Computed values

| Formula | Space group | Method | Result |
|---|---|---|---|
| η6-Cu$_5$Sn$_4$ | - | r2SCAN | shear modulus 43 GPa; Young modulus 113 GPa |
| hexagonal Hf$_5$Ge$_3$ | P6$_3$/mcm | PBEsol | mean atomic volume 18.6 Å³/atom |